Computed values

crystal; case; method; result
aqueous [Hf(H3SiO4)2(OH)2(H2O)2]; "octahedral, singlet, ligand bound by 2 O, protonated at O ×6; ligand, in any protonation state: silicate"; ωB97M-V/SMD//B3LYP-D4 with no outer waters; "intrinsic atomic orbital partial charge on hafnium 1.72 e; average IAO charge per H₃SiO₄ ligand -0.59 e; ⟨q_IAO⟩ of the H₂O ligands 0.20 e; mean IAO charge of the hydroxo ligands -0.46 e; most positive IAO partial charge among the hydrogen atoms 0.443 e"
[Hf(H₃SiO₄)(OH)₅]²⁻(aq); "octahedral, singlet, ligand bound by 1 O, protonated at O ×3; ligand, in any protonation state: silicate"; ωB97M-V/SMD//B3LYP-D4 with no outer waters; "intrinsic atomic orbital partial charge on hafnium 1.64 e; net charge on the H₃SiO₄ ligand from IAO population analysis -0.83 e; mean IAO charge of the hydroxo ligands -0.56 e; most positive IAO partial charge among the hydrogen atoms 0.415 e"
[HfF(OH)₃(H₂O)₂] in water; distorted octahedron, spin multiplicity 1; ωB97M-V/SMD//B3LYP-D4 with no outer waters; "intrinsic atomic orbital partial charge on hafnium 1.74 e; q_IAO(F ligand) -0.62 e; ⟨q_IAO⟩ of the H₂O ligands 0.17 e; mean IAO charge of the hydroxo ligands -0.49 e; most positive IAO partial charge among the hydrogen atoms 0.437 e"
aqueous [HfF7]³⁻; capped trigonal prismatic, singlet; ωB97M-V/SMD//B3LYP-D4 with no outer waters; "intrinsic atomic orbital partial charge on hafnium 1.84 e; average F ligand charge (IAO) -0.69 e"
[HfCl₄(OH)₂]²⁻(aq); S = 0 state in an octahedral environment; ωB97M-V/SMD//B3LYP-D4 with no outer waters; "intrinsic atomic orbital partial charge on hafnium 1.32 e; average Cl ligand charge (IAO) -0.59 e; mean IAO charge of the hydroxo ligands -0.48 e; most positive IAO partial charge among the hydrogen atoms 0.394 e"
aqueous [Hf(HO2)2(O2)(OH)2]²⁻; "distorted pentagonal bipyramidal, singlet, ligand bound by 4 O and 1 OH, protonated at O and coordinated O; ligand, in any protonation state: peroxide"; ωB97M-V/SMD//B3LYP-D4 with no outer waters; "intrinsic atomic orbital partial charge on hafnium 1.62 e; average IAO charge per HO₂ ligand -0.64 e; net charge on the O₂ ligand from IAO population analysis -1.22 e; mean IAO charge of the hydroxo ligands -0.56 e; most positive IAO partial charge among the hydrogen atoms 0.421 e"
aqueous [Hf(C₄H₃O₆)(OH)₂(H₂O)]⁻ ion; "distorted octahedral, singlet, ligand bound by 1 alcohol O and 2 carboxyl O, protonated at alcohol O; ligand, in any protonation state: L-tartrate"; ωB97M-V/SMD//B3LYP-D4 with no outer waters; "intrinsic atomic orbital partial charge on hafnium 1.72 e; intrinsic atomic orbital charge on the L-tartrate ligand -1.99 e; mean IAO charge of the hydroxo ligands -0.47 e; IAO charge on the water ligand 0.21 e; most positive IAO partial charge among the hydrogen atoms 0.449 e"
[Hf(OH)₄(H₂O)₂] in water; distorted octahedron, spin multiplicity 1; ωB97M-V/SMD//B3LYP-D4 with no outer waters; "intrinsic atomic orbital partial charge on hafnium 1.69 e; ⟨q_IAO⟩ of the H₂O ligands 0.17 e; mean IAO charge of the hydroxo ligands -0.51 e; most positive IAO partial charge among the hydrogen atoms 0.435 e"
[Hf(O₂)(OH)₄(H₂O)]²⁻(aq); "distorted pentagonal bipyramidal, singlet, ligand bound by 2 O; ligand, in any protonation state: peroxide"; ωB97M-V/SMD//B3LYP-D4 with no outer waters; "intrinsic atomic orbital partial charge on hafnium 1.59 e; net charge on the O₂ ligand from IAO population analysis -1.25 e; mean IAO charge of the hydroxo ligands -0.62 e; IAO charge on the water ligand 0.13 e; most positive IAO partial charge among the hydrogen atoms 0.424 e"
aqueous [Hf(OH)₅(H₂O)]⁻ ion; S = 0 state in an octahedral environment; ωB97M-V/SMD//B3LYP-D4 with no outer waters; "intrinsic atomic orbital partial charge on hafnium 1.66 e; mean IAO charge of the hydroxo ligands -0.56 e; IAO charge on the water ligand 0.15 e; most positive IAO partial charge among the hydrogen atoms 0.429 e"
aqueous [Hf(C₂H₄NO₂)(OH)₄]⁻ ion; "distorted octahedral, singlet, ligand bound by 1 amine N and 1 carboxyl O; ligand, in any protonation state: glycinate"; ωB97M-V/SMD//B3LYP-D4 with no outer waters; "intrinsic atomic orbital partial charge on hafnium 1.66 e; intrinsic atomic orbital charge on the glycinate ligand -0.54 e; mean IAO charge of the hydroxo ligands -0.53 e; most positive IAO partial charge among the hydrogen atoms 0.390 e"
[Hf(C₃H₂O₄)₂(H₂O)₃] in water; "distorted pentagonal bipyramidal, singlet, ligand bound by 4 carboxyl O; ligand, in any protonation state: malonate"; ωB97M-V/SMD//B3LYP-D4 with no outer waters; "intrinsic atomic orbital partial charge on hafnium 1.79 e; mean intrinsic atomic orbital charge per malonate ligand -1.23 e; ⟨q_IAO⟩ of the H₂O ligands 0.22 e; most positive IAO partial charge among the hydrogen atoms 0.451 e"